We ran PET-OMat-S+D3(BJ) (machine-learned potential) on a neutral S vacancy in trigonal zirconium disulfide [No. 164] (under -4.5% of biaxial strain in the (0001) plane, 27-atom cell, S-rich) and found that its E_f is 2.9 eV. We ran MACE-MPA-0+D3(BJ) (machine-learned potential) on neutral O at an interstitial site in monoclinic GaAl5N6 [No. 8] (36-atom cell, from the pure elements) and found that its E_f is 1.2 eV. When a neutral S antisite on the Te site in a sheet of HfZrS3Te (36-atom cell, from the pure elements) is calculated with LDA (remark: doubtful: it includes the strain energy of another functional's geometry), the E_f is -1.2 eV. When a neutral As vacancy in chalcopyrite magnesium silicon arsenide (32-atom cell, from the pure elements) is calculated with SevenNet-l3i5 (machine-learned potential), the E_f is 2.2 eV. When a neutral O vacancy in hexagonal scandium oxysulfide [No. 194] (30-atom cell, from the pure elements) is calculated with r2SCAN, the E_f is 6.3 eV. When a neutral O vacancy in tetragonal hafnium silicate [No. 119] (under +1% of biaxial strain in the (001) plane (on the ordered crystal's own axes), 24-atom cell, from the pure elements) is calculated with LDA (remark: doubtful: it includes the strain energy of another functional's geometry), the E_f is 6.6 eV. When a neutral S vacancy in Cu3NbSe3S [R3m] (32-atom cell, from the pure elements) is calculated with PET-OMat-S+D3(BJ) (machine-learned potential), the E_f is 3.9 eV. We ran MACE-MPA-0 (machine-learned potential) on a neutral Cu vacancy in delafossite copper scandium oxide [No. 166] (28-atom cell, from the pure elements) and found that its E_f is 0.8 eV. We ran MACE-MPA-0 (machine-learned potential) on a neutral Sc-on-Y antisite (site 2 of 2) in Y2Sc2InN5 [R3m] (30-atom cell, from the pure elements) and found that its E_f is -0.4 eV. We ran PBEsol on a neutral Al-on-Ti antisite in Ti2WMoAl12 [I4/mmm] (32-atom cell, from the pure elements) and found that its E_f is 3.1 eV. When a neutral Al self-interstitial in rhombohedral Ga2Al2P3Sb [No. 160] (32-atom cell, from the pure elements) is calculated with PBE (remark: doubtful), the E_f is 1.9 eV. We ran PBEsol on a neutral single vacancy in rhombohedral antimony (32-atom cell, from the pure elements) and found that its E_f is 1.4 eV. Experimentally, Sb (rhombohedral, R-3m) has a vacancy formation energy of 1.4 eV.